DFT-r2SCAN run on RhBi3 [Pnma, no. 62] finished: elastic shear modulus = 14.9 GPa, Young's modulus = 40 GPa
r²SCAN+U run on Li5Mo3O12 [P-1, no. 2] finished: elastic shear modulus = 13 GPa, Young's modulus = 35 GPa
r²SCAN+rVV10 run on HfTe [P4/nmm] finished: elastic shear modulus = 38 GPa, Young's modulus = 92 GPa
DFT-r2SCAN run on Cs3TaO4 [Pnma, no. 62] finished: elastic shear modulus = 8 GPa, Young's modulus = 21 GPa
DFT-r2SCAN run on Cs4NaSnWO3F9 [P3m1] finished: elastic shear modulus = 14 GPa, Young's modulus = 35 GPa
DFT-r2SCAN run on Ag3SiO4 [P4/nmm, no. 129] finished: elastic shear modulus = 15 GPa, Young's modulus = 42 GPa
DFT-r2SCAN run on GaP2O2N3 [Pbam] finished: elastic shear modulus = 129 GPa, Young's modulus = 324 GPa
DFT (LDA) run on Sc2Zr17Cu6Ga3Si25S4 [Amm2] finished: elastic shear modulus = 90 GPa, Young's modulus = 220 GPa
r²SCAN+rVV10 run on InMo3S3 [P63/m, no. 176] finished: elastic shear modulus = 25 GPa, Young's modulus = 63 GPa
DFT-r2SCAN run on monoclinic FeAsO4 [P21/c] finished: elastic shear modulus = 40 GPa, Young's modulus = 104 GPa
DFT-r2SCAN run on KZr2TiN4 [R-3m, no. 166] finished: elastic shear modulus = 100 GPa, Young's modulus = 248 GPa
DFT (LDA) run on CaHfO3 [R-3, no. 148] finished: elastic shear modulus = 66 GPa, Young's modulus = 173 GPa